Within RPBE ΔSCF on r2SCAN+rVV10 geometries, a surface W atom (bonded to H, 2 O and 10 W; 1.1 Å below the adsorbate-free surface's top heavy atom) beside the adsorbed product of the step NH3 → NH2* + H* (NH3 dissociates at a bond to H) on half-monolayer (2×1) phase of O in triply coordinated sites on W(110) (coverage 0.88 per nm²) (remark: its lab check passed, but had no case like this; the product may have lower forms) is found to have a W 4f7/2 BE (vs. E_F, one-point calibration to experiment) of 31.77 eV and a W 4f7/2 CLS relative to the substrate component of 0.38 eV.